formula, system, theory, remark, "most negative segregation energy among the sites, from the most stable site in bulk Rh (negative = attractive) [eV]"
Ti at the Σ5 (310)[001] symmetric tilt grain boundary in fcc Rh, 1.09 solute atoms per nm², RPBE, the same calculation in r2SCAN missed its lab check, -0.16